{"formula": "gas-phase electron-impact dissociative ionization e + ZrCl₃(OSiH₃) → ZrCl₃⁺ + SiH₃O + 2e", "xc": "PBE0-D3(BJ)//ωB97X-D3(BJ)", "remark": "not checked against measurements", "thermodynamic energy threshold E_thr at 0 K [eV]": 13.36}
{"formula": "gas-phase electron-impact dissociative ionization OsS + e⁻ → Os⁺ + S + 2e⁻", "xc": "CCSD(T)//ωB97X-D3(BJ)", "remark": "not checked against measurements; a large triples correction; includes a large, rough spin-orbit shift", "thermodynamic energy threshold E_thr at 0 K [eV]": 12.23}
{"formula": "reaction ZrF₂Cl(g) + e⁻ → ZrF₂(g) + Cl⁻(g)", "xc": "PBE0-D3(BJ)//ωB97X-D3(BJ)", "remark": "not checked against measurements; a ground state's spin is unsure", "thermodynamic energy threshold E_thr at 0 K [eV]": 1.80}
{"formula": "dissociation of gas-phase GaH₂(OH₂) on electron capture into neutral H and a loose fragment complex of overall formula GaH(OH₂)⁻", "xc": "CCSD(T)//ωB97X-D3(BJ)", "remark": "not checked against measurements", "thermodynamic energy threshold E_thr at 0 K [eV]": 1.50}
{"formula": "gas-phase dissociative electron attachment e⁻ + Si(vinyl)F → Si(vinyl)⁻ + F", "xc": "CCSD(T)//ωB97X-D3(BJ)", "remark": "not checked against measurements", "thermodynamic energy threshold E_thr at 0 K [eV]": 5.19}
{"formula": "gas-phase ion-pair formation e⁻ + HNEt2 → CH3CHNHCH2CH3⁺ + H⁻ + e⁻", "case": "parent molecule: diethylamine", "xc": "r2SCAN-D4//ωB97X-D3(BJ)", "remark": "not checked against measurements", "thermodynamic energy threshold E_thr at 0 K [eV]": 8.28}
{"formula": "gas-phase dissociative electron attachment e⁻ + tBuNHNH2 → CH3C(CH2)(CH3)NHNH2 + H⁻", "case": "parent molecule: tert-butylhydrazine", "xc": "CCSD(T)//ωB97X-D3(BJ)", "remark": "not checked against measurements", "thermodynamic energy threshold E_thr at 0 K [eV]": 3.59}
{"formula": "gas-phase dissociative electron attachment e⁻ + Hf(NMe2)(OH)3 → Hf(NMe2)(OH)2⁻ + OH", "xc": "B2GP-PLYP-D3(BJ)//ωB97X-D3(BJ)", "remark": "not checked against measurements", "thermodynamic energy threshold E_thr at 0 K [eV]": 5.27}
{"formula": "dissociative electron attachment to gas-phase HfCl(NH₂)₂ forming NH₂⁻ and HfCl(NH₂)", "xc": "ωB97M-V//ωB97X-D3(BJ)", "remark": "not checked against measurements; the spin-orbit correction may lower a closed shell slightly too much", "thermodynamic energy threshold E_thr at 0 K [eV]": 3.69}
{"formula": "MoO₂⁻ formation by electron attachment to gas-phase MoO₂Cl with loss of a neutral chlorine atom", "xc": "CCSD(T)//ωB97X-D3(BJ)", "remark": "not checked against measurements; some of this molecule's thresholds have a large triples correction", "thermodynamic energy threshold E_thr at 0 K [eV]": 2.53}
{"formula": "gas-phase dissociative ionization e⁻ + TeCl(OiPr) → Te(OiPr) + Cl⁺ + 2 e⁻", "xc": "B2GP-PLYP-D3(BJ)//ωB97X-D3(BJ)", "remark": "not checked against measurements", "thermodynamic energy threshold E_thr at 0 K [eV]": 15.55}
{"formula": "the gas-phase dissociative electron attachment e⁻ + MoO(OEt) → MoO⁻ + OEt", "xc": "B2GP-PLYP-D3(BJ)//ωB97X-D3(BJ)", "remark": "not checked against measurements; a ground state's spin is unsure; a structure keeps a stray imaginary mode", "thermodynamic energy threshold E_thr at 0 K [eV]": 3.60}
{"formula": "the gas-phase dissociative electron attachment e⁻ + ZnEt(SiMe3) → Zn(SiMe3)⁻ + C2H5", "xc": "B2GP-PLYP-D3(BJ)//ωB97X-D3(BJ)", "remark": "not checked against measurements", "thermodynamic energy threshold E_thr at 0 K [eV]": 1.85}
{"formula": "electron-induced dipolar dissociation of gaseous WOF into O⁻ and WF⁺", "xc": "ωB97M-V//ωB97X-D3(BJ)", "remark": "not checked against measurements", "thermodynamic energy threshold E_thr at 0 K [eV]": 14.13}
{"formula": "MoHF₃⁺ formation from gas-phase MoH₂F₃ (e⁻ + MoH₂F₃ → MoHF₃⁺ + H + 2e⁻)", "xc": "CCSD(T)//ωB97X-D3(BJ)", "remark": "not checked against measurements", "thermodynamic energy threshold E_thr at 0 K [eV]": 11.31}
{"formula": "the gas-phase dissociative electron attachment e⁻ + ClNO2 → NO2 + Cl⁻", "xc": "CCSD(T)//ωB97X-D3(BJ)", "remark": "not checked against measurements", "thermodynamic energy threshold E_thr at 0 K [eV]": -2.12}
{"formula": "dissociative electron ionisation of an isolated CH₂BrI molecule giving neutral CH₂I, Br⁺ and 2 outgoing electrons", "xc": "PBE0-D3(BJ)//ωB97X-D3(BJ)", "thermodynamic energy threshold E_thr at 0 K [eV]": 14.46}
{"formula": "gas-phase dissociative electron attachment e⁻ + YH(NHMe)2 → Y(NHMe)2⁻ + H", "xc": "ωB97M-V//ωB97X-D3(BJ)", "remark": "not checked against measurements", "thermodynamic energy threshold E_thr at 0 K [eV]": 2.38}
{"formula": "electron-induced cleavage of a free Zn(OH)₂ molecule into neutral Zn(OH), the OH⁺ fragment ion and 2 outgoing electrons", "xc": "B2GP-PLYP-D3(BJ)//ωB97X-D3(BJ)", "remark": "not checked against measurements", "thermodynamic energy threshold E_thr at 0 K [eV]": 17.11}
{"formula": "reaction SnFCl₃(g) + e⁻ → SnFCl₂(g) + Cl⁻(g)", "xc": "ωB97M-V//ωB97X-D3(BJ)", "remark": "not checked against measurements", "thermodynamic energy threshold E_thr at 0 K [eV]": -0.02}
{"formula": "gas-phase dissociative ionization e⁻ + Si(allyl)Cl3 → SiCl3⁺ + allyl + 2 e⁻", "xc": "B2GP-PLYP-D3(BJ)//ωB97X-D3(BJ)", "remark": "not checked against measurements", "thermodynamic energy threshold E_thr at 0 K [eV]": 11.12}
{"formula": "gas-phase dissociative ionization e⁻ + YCl2(SMe) → YCl2⁺ + SMe + 2 e⁻", "xc": "B2GP-PLYP-D3(BJ)//ωB97X-D3(BJ)", "remark": "not checked against measurements", "thermodynamic energy threshold E_thr at 0 K [eV]": 10.35}
{"formula": "gas-phase dissociative ionization e⁻ + SiH2Me → SiH2 + CH3⁺ + 2 e⁻", "xc": "B2GP-PLYP-D3(BJ)//ωB97X-D3(BJ)", "remark": "not checked against measurements", "thermodynamic energy threshold E_thr at 0 K [eV]": 12.55}
{"formula": "WCl₃⁺ formation from gas-phase WCl₃Br (e⁻ + WCl₃Br → WCl₃⁺ + Br + 2e⁻)", "xc": "B2GP-PLYP-D3(BJ)//ωB97X-D3(BJ)", "remark": "not checked against measurements; a ground state's spin is unsure", "thermodynamic energy threshold E_thr at 0 K [eV]": 11.50}